First-principles data

At the r²SCAN level, Zr2Fe3Si (P63/mmc) shows a field gradient Vzz (Zr) of -1.97 ×10²¹ V/m², a field gradient's asymmetry (Zr) of 0.00, a quadrupole coupling size (Zr) of 8.39 MHz, a highest NQR line (Zr) of 2.52 MHz, a field gradient Vzz (Fe) of -3.75 ×10²¹ V/m² and a field gradient's asymmetry (Fe) of 0.24.

At the r²SCAN level, Cr2As3 (chromium arsenide) (C2/m) shows a plasma frequency of 2.05 eV, a rms Fermi velocity of 3.52 ×10⁵ m/s, a resistivity times mean free path of 43.9 ×10⁻¹⁶ Ω m², a lowest plasma frequency of 1.02 eV, a highest plasma frequency of 2.84 eV and a resistivity times mean free path along best axis of 24.4 ×10⁻¹⁶ Ω m².

According to r2SCAN shifted to the HSE06 gap, Na6Sr3P4S16 (R3m) has a refractive index at 589 nm (across c) of 2.16 and a refractive index at 589 nm (along c) of 2.14.

At the r²SCAN level, ZrPtSb (zirconium platinum antimonide) (Pnma) shows a field gradient Vzz (Zr) of 3.59 ×10²¹ V/m², a field gradient's asymmetry (Zr) of 0.73, a quadrupole coupling size (Zr) of 15.3 MHz, a highest NQR line (Zr) of 4.23 MHz, a field gradient Vzz (Sb) of 11.6 ×10²¹ V/m² and a field gradient's asymmetry (Sb) of 0.27.

At the r²SCAN level, Ca3Cu7Si4 (calcium copper silicide) (C2/m) shows a reflectance (450 nm) of 50 %, a reflectance (550 nm) of 53 %, a reflectance (633 nm) of 52 % and a reflectance (650 nm) of 52 %.

According to r²SCAN, Y6IrSn2 (P-62m) has a field gradient Vzz (Sn) of 2.38 ×10²¹ V/m² and a field gradient's asymmetry (Sn) of 0.00.

According to r²SCAN, YCuGe (yttrium copper germanide) (P6_3/mmc) has a volume of 19.1 Å³ per atom.

At the r²SCAN level, Ta2NbO6 (tantalum niobium oxide) (P4_2/mnm) shows a magnetic moment of 0.00 μB per atom.

At the r2SCAN+rVV10 level, C7H8N2OS (P2_1/c) shows a quadrupole coupling size (S) of 28.0 MHz and a highest NQR line (S) of 14.7 MHz.

According to r2SCAN+rVV10, ordered Rb0.8Na0.2I (R-3m) has a hole mass (in the ab plane) of 5.8 m_e and a hole mass (along c) of 32 m_e.

According to r2SCAN shifted to the HSE06 gap, Li2GeAs2 (P2_1/c) has a refractive index at 589 nm (at 18° from c) of 3.66, a refractive index at 589 nm (along b) of 3.90 and a refractive index at 589 nm (at 20° from a) of 4.62.

According to r2SCAN+U, Sr2FeSnO6 (strontium iron tin oxide) (Fm-3m) has a reflectance (450 nm) of 12 %, a reflectance (550 nm) of 9 %, a reflectance (633 nm) of 6 % and a reflectance (650 nm) of 8 %.

According to r²SCAN, NiRh2B (nickel rhodium boride) (Pnma) has a states at the Fermi level per eV per atom of its element (Ni 3d) of 0.99, a states at the Fermi level per eV per atom of its element (Rh 4d) of 0.63 and a states at the Fermi level per eV per atom of its element (B 2p) of 0.10.

According to r²SCAN, Ru-99 Mossbauer data on Ca2LaRuO6 (calcium lanthanum ruthenium oxide) (P2_1/c) has an isomer shift against Ru metal (Ru) of 0.05 mm/s, a quadrupole coupling (Ru) of -0.21 mm/s, a field gradient Vzz (Ru) of -2.65 ×10²¹ V/m² and a field gradient's asymmetry (Ru) of 0.70.

At the r2SCAN+rVV10 level, K2CeHo2S6 (C2/m) shows a nearest neighbours (Ce–S) of 2.72 Å, a nearest neighbours (Ho–S) of 2.72 Å and a nearest neighbours (K–S) of 3.19 Å.

According to r²SCAN, Mg16PdAl12 (Cm) has a states at the Fermi level per eV per atom of its element (Pd 4d) of 0.15 and a states at the Fermi level per eV per atom of its element (Al 3p) of 0.31.

At the r²SCAN level, KAl(SO4)2 (C2/m) shows an electron effective mass of 0.55 electron masses.

At the r2SCAN+U level, MgFeSi2O6 (C2/c) shows a bulk over shear modulus of 2.35, a longitudinal sound speed of 7.43 km/s, a transverse sound speed of 3.87 km/s, a mean sound speed of 4.33 km/s, a Debye temperature of 578 K and a minimum lattice thermal conductivity of 1.7 W/(m K).

At the r²SCAN level, Ti2VMo6 intermetallic (C2/m) shows an elastic constant (C44) of 96.7 GPa, an elastic constant (C55) of 93.1 GPa, an elastic constant (C66) of 85.3 GPa, an elastic constant (C15) of -9.1 GPa, an elastic constant (C25) of 35.0 GPa and an elastic constant (C35) of -12.9 GPa.

At the r²SCAN level, K3La2YO6 (potassium lanthanum yttrium oxide) (C2/m) shows a hole mass (at 4° from a) of 2.4 m_e, a hole mass (along b) of 2.7 m_e and a hole mass (at 4° from the normal to the ab plane) of 32 m_e.

At the r²SCAN level, HfFeAs (hafnium iron arsenide) (P4/nmm) shows an electrons per atom (filled shells, Hf 5d) of 3.3, a band centre from the Fermi level (filled shells, Hf 5d) of -3.12 eV, an electrons per atom (filled shells, Fe 3d) of 6.8, a band centre from the Fermi level (filled shells, Fe 3d) of -3.06 eV, an electrons per atom (filled shells, As 4s) of 1.5 and a band centre from the Fermi level (filled shells, As 4s) of -12.97 eV.

At the r²SCAN level, Mg4MnTa3N8 (magnesium manganese tantalum nitride) (R-3m) shows a states at the Fermi level of 0.30 per eV per atom.

According to r²SCAN, Y2Mg3Cu2 intermetallic (C2/m) has a plasma frequency of 4.38 eV, a rms Fermi velocity of 4.99 ×10⁵ m/s, a resistivity times mean free path of 13.9 ×10⁻¹⁶ Ω m², a lowest plasma frequency of 3.82 eV, a highest plasma frequency of 5.07 eV and a resistivity times mean free path along best axis of 11.0 ×10⁻¹⁶ Ω m².

At the r²SCAN level, GdPb3 (Pm-3m) shows a magnetic moment of 0.00 μB per atom.